First-principles data

We ran r²SCAN on CsRu(PO4)2 (R-3) and found that its VB1–VB2 splitting in the spin channel of the VBM is 0.26 eV.
We ran r²SCAN on Ti10In3Sb3 (P-62m) and found that its total DOS at the Fermi energy calculated with SOC is 0.63 per eV per atom.
When La3Rh2Pd2Sn4 (Immm) is calculated with r²SCAN, the reflectivity at 450 nm is 41 %, the reflectivity at 550 nm is 44 %, the reflectivity at 633 nm is 44 % and the reflectivity at 650 nm is 44 %.
We ran r²SCAN on AgMnIn4S8 (R3m) and found that its average QTAIM atomic volume of Ag is 22.2 Å³, its average QTAIM atomic volume of Mn is 10.7 Å³, its average QTAIM atomic volume of In is 16.2 Å³ and its average QTAIM atomic volume of S is 26.6 Å³.
We ran r²SCAN on Ti4Rh15Sn (P4/mmm) and found that its λ at the reflectance dip is 530 nm and its reflectance at the dip minimum is 64 %.
When Ni6AuZn5 (P2/m) is calculated with r²SCAN, the enthalpy of formation is -0.19 eV atom⁻¹.
When MgSnMoO6 (P4_2nm) is calculated with r²SCAN, the ab-plane hole mass is 1.8 m₀ and the hole effective mass along the c axis is 2.4 m₀.
When Ni(BF4)2 (C2/c) is calculated with HSE06, the theoretical energy band gap is 6.46 eV.
We ran r²SCAN on Ba2PdRuO6 (I4/m) and found that its maximum ρλ over the transport axes is 742 ×10⁻¹⁶ Ω m².
When TiRh6In5 (Cmmm) is calculated with r²SCAN, the unscreened free-carrier plasma energy ħω_p is 3.61 eV, the lowest unscreened intraband plasma energy over electric-field directions is 2.76 eV, the lowest plasmon excitation energy is 12.21 eV, the solar absorptance of an opaque sample is 45 %, the VLT (10 nm film) is 19 % and the width of the energy range where the principal components of Re ε differ in sign is 0.00 eV.
We ran r²SCAN on LiEuBO3 (C2/m) and found that its N(EF) is 0.029 per eV per atom.
We ran r2SCAN+rVV10 on K2Na2NpS4 (C2/m) and found that its effective mass of electrons along the crystallographic b axis is 3.5 m₀ and its electron m* at 13° relative to [101] is 35 m₀.
We ran r²SCAN on BaCeAcN3 (P21/m) and found that its enthalpy of formation is -1.26 eV atom⁻¹.
We ran r2SCAN+U on Ba2FeTiO6 (Fm-3m) and found that its E above hull is 53 meV/atom and its ρ is 6.21 g/cc.
When Ca2MgRh5B2 (P4/mbm) is calculated with r²SCAN, the closest Rh–B contact distance is 2.17 Å, the closest Ca–B contact distance is 2.76 Å and the closest Mg–Rh contact distance is 2.76 Å.
We ran r²SCAN on MgTiPd14 (P4/mmm) and found that its width of the energy range where the principal components of Re ε differ in sign is 0.00 eV and its ⟨ε2^inter⟩ (800–2500 nm) is 55.
When Sr4AlMoO8 (Cmmm) is calculated with r2SCAN+U, the hole effective mass along the a axis is 24 m₀.
We ran r2SCAN+rVV10 shifted to the HSE06 gap on C6H14ClNO5 (P2_1) and found that its refractive index at 589 nm nearly normal to the ab plane is 1.59, its n(589 nm) at 3° from the a axis is 1.60 and its nb(589 nm) is 1.61.
When TaCo5 (Cmmm) is calculated with r²SCAN, the average Ta Bader charge is 1.21 e and the average Co Bader charge is -0.24 e.
We ran r²SCAN on VRh8 (I4/mmm) and found that its 3d orbital population per V atom (occupied states) is 3.7, its barycentre of the filled part of the V 3d band referenced to the Fermi energy is -2.28 eV, its 4d orbital population per Rh atom (occupied states) is 8.2 and its barycentre of the filled part of the Rh 4d band referenced to the Fermi energy is -3.01 eV.
When Zr5Bi (Cmmm) is calculated with r²SCAN, the unscreened free-carrier plasma energy ħω_p is 2.96 eV, the lowest unscreened intraband plasma energy over electric-field directions is 2.69 eV, the lowest plasmon excitation energy is 16.42 eV, the solar absorptance of an opaque sample is 41 %, the VLT (10 nm film) is 21 % and the width of the energy range where the principal components of Re ε differ in sign is 0.00 eV.
When AgScP2Se6 (P-31c) is calculated with r2SCAN+rVV10, the effective mass of electrons is 2.80 m₀.
We ran r2SCAN+rVV10 on Sr4AsS2Cl (I4/mmm) and found that its average Sr Bader charge is 1.49 e, its average As Bader charge is -1.99 e, its average S Bader charge is -1.55 e and its average Cl Bader charge is -0.89 e.
We ran r²SCAN on the 193Ir Mössbauer spectrum of ScMgIrPt (P4mm) and found that its iridium isomer shift referenced to metallic iridium is 0.43 mm/s.
When NiCuGa6 (Cmmm) is calculated with r²SCAN, the interband ε2 at 3 eV is 15 and the interband ε2 at 5 eV is 6.2.
When Ba3BiAs (P2_1/c) is calculated with r2SCAN+rVV10, the closest Ba–As contact distance is 3.19 Å and the closest Ba–Bi contact distance is 3.53 Å.
We ran r2SCAN+U on K3BiNi2O6 (C2/m) and found that its enthalpy of formation is -1.41 eV atom⁻¹.
We ran r2SCAN + spin-orbit coupling on Ca3AlAs3 (Pnma) and found that its hole-band spin splitting is 0.00 meV, its spin-splitting parameter α of the valence band is 0.00 eV Å, its spin-splitting energy ΔE (CB) is 0.00 meV and its linear spin-splitting coefficient of the conduction band is 0.00 eV Å.
When C7H12Ag3N3O6S (P-1) is calculated with r2SCAN+rVV10, the energy separation between the two highest valence bands is 0.22 eV.
When LiCuNp2O2Te2 (P-4m2) is calculated with r²SCAN, the magnetic moment is 0.00 μ_B/atom.
We ran r2SCAN+rVV10 on CsSnIBr2 perovskite (P4/mmm) and found that its enthalpy of formation is -1.24 eV atom⁻¹.
When BiAuO2 (C2/m) is calculated with r²SCAN, the elastic stiffness C46 is 5.6 GPa.